Simulation summary

LiAgBeGeS₄ [Pc] by HSE -> total magnetic moment per atom 0.00 μB per atom
KAlTe2 [I-42d] by r²SCAN -> density 3.67 g/cc, formation energy with respect to competing phases 38 meV atom⁻¹, E_coh per atom 3.18 eV/atom
brownmillerite Ba₂In₂O₅ by an optimally tuned hybrid (PBE-based, with a spin-orbit correction) -> theoretical optimally tuned hybrid-functional separation between the lowest direct gap and the fundamental gap 0.00 eV
Cs4PdTe2Br2 [Cmmm] by r2SCAN+rVV10 -> bulk modulus B 20 GPa